{"formula": "hexagonal Gd₃CoAlS₇", "sg": "P6₃, no. 173", "xc": "r2SCAN", "Js [T]": 0.47}
{"formula": "orthorhombic NaCuUSe₃", "sg": "Cmcm, no. 63", "xc": "r2SCAN", "Js [T]": 0.16}
{"formula": "tetragonal Y₃Co₂Ni", "sg": "P4/mmm, no. 123", "xc": "r2SCAN", "Js [T]": 0.12, "spin polarization ratio at the Fermi level [%]": 37}
{"formula": "orthorhombic Ni₂Ta₁₁Se₈", "sg": "Pnnm, no. 58", "xc": "r2SCAN", "Js [T]": 0.028, "spin polarization ratio at the Fermi level [%]": -4}
{"formula": "tetragonal Cr₃B₂", "sg": "P4/mbm, no. 127", "xc": "r2SCAN", "Js [T]": 0.088, "spin polarization ratio at the Fermi level [%]": -5}
{"formula": "tetragonal ScNb₄Mn₅", "sg": "P4/mmm, no. 123", "xc": "r2SCAN", "Js [T]": 0.39, "spin polarization ratio at the Fermi level [%]": -25}
{"formula": "Sr3Ca5Mn7TiO24", "sg": "Cm", "xc": "r²SCAN+U", "Js [T]": 0.082}
{"formula": "B2 NiZn", "xc": "r2SCAN", "Js [T]": 0.097, "spin polarization ratio at the Fermi level [%]": 11}
{"formula": "Cu3Mn3S8", "sg": "R-3m", "xc": "r2SCAN", "Js [T]": 0.40, "spin polarization ratio at the Fermi level [%]": 64}
{"formula": "cubic Zr₆PtIn", "sg": "Pm3̄, no. 200", "xc": "r2SCAN", "Js [T]": 0.022, "spin polarization ratio at the Fermi level [%]": 0.0}
{"formula": "tetragonal Ni₈Ru", "sg": "I4/mmm, no. 139", "xc": "r2SCAN", "Js [T]": 0.92, "spin polarization ratio at the Fermi level [%]": -55}
{"formula": "orthorhombic EuAlF₅", "sg": "Immm, no. 71", "xc": "r2SCAN", "Js [T]": 0.78}